PET-OMat-S (machine-learned potential) run on Ag1 Al3 Co1 Ni1 (P4mm, #99) finished: mean atomic volume = 13.4 Å³/atom
r2SCAN+rVV10 run on NbCrN (P4/nmm) finished: density of states N(E) averaged over approximately EF ± 0.2 eV = 0.380 states/eV per atom
DFT-PBEsol run on Ag1 Cu2 Ru5 (Cm, #8) finished: ΔHf = 0.32 eV atom⁻¹
mBEEF run on YZnAl4 (F-43m), on the lattice of YMgAl4 finished: calculated bandgap = 0.00 eV
DFT-r2SCAN run on Ga1 S4 V1 (Pnc2, #30) finished: lowest optical phonon frequency at Γ (imaginary shown as negative) = -79.74 cm⁻¹
DFT-HSE06 run on Bi2 Sb1 Ti3 (Cmcm, #63), constrained to the Hf₃Bi₂Sb lattice finished: density of states N(E) averaged over approximately EF ± 0.4 eV = 0.589 states/eV per atom
r2SCAN+rVV10 run on CoNi3Au2Sn8 (Pm) finished: density of states N(E) averaged over approximately EF ± 0.4 eV = 0.352 states/eV per atom
vdW-DF3-opt2 run on H₈NC₃Cl (P2₁/c, #14), uniaxially strained by -1.2% along [010] finished: directionally averaged hole effective mass (harmonic mean) = 3.538 m₀
DFT-r2SCAN run on Al5 Pt2 Ti1 (I4/mmm, #139), uniaxially strained by -2.4% along [100] finished: cell parameter along the c axis = 14.99 Å, density ρ = 7.952 g/cm³, mean nearest-neighbour (NN) spacing = 2.592 Å, shortest bond length from Pt to its first coordination sphere = 2.514 Å, distance from platinum to the furthest atom in its first coordination sphere = 2.857 Å, mean ε_trans = 0.650 %
rev-vdW-DF2 run on S2 Se4 W1 Zr2 (P3m1, #156) finished: density of states N(E) averaged over approximately EF ± 0.2 eV = 0.280 states/eV per atom
DFT-r2SCAN run on ordered Zn₀.₃₇₅Hg₀.₆₂₅S (Pm, #6), constrained to the Zn₃Cd₅S₈ lattice finished: directionally averaged hole effective mass (harmonic mean) = 0.240 m₀
DFT-HSE06 run on cadmium sulfide (CdS) (R3m, #160) finished: calculated bandgap = 2.19 eV; vs observed: CdS (phase not stated): band gap 2.5 eV (macroscopic crystal)
MACE-MPA-0 (machine-learned potential) run on Ag2 Cu1 P1 S4 (Aem2, #39) finished: ΔHf = -0.22 eV atom⁻¹
r2SCAN+rVV10 run on TiMoReSe6 (Cm) finished: shortest bond length from Re to its first coordination sphere = 2.506 Å, distance from rhenium to the furthest atom in its first coordination sphere = 2.526 Å
PBEsol+DMFT run on Mn2N (Pnnm), +2% biaxial strain in the (001) plane, other dimensions held finished: largest long-lived d-shell local moment in the paramagnetic state = 3.153 μB, largest unscreened (instantaneous) d-shell local moment = 3.457 μB
DFT-r2SCAN run on B1 C2 V6 (R-3, #148), biaxial ε∥ = +0.5%, (0001) plane finished: lattice parameter along the a axis = 5.043 Å, cell parameter along the c axis = 13.57 Å, density ρ = 5.673 g/cm³, mean nearest-neighbour (NN) spacing = 2.038 Å, shortest bond length from B to its first coordination sphere = 2.076 Å, distance from boron to the furthest atom in its first coordination sphere = 2.076 Å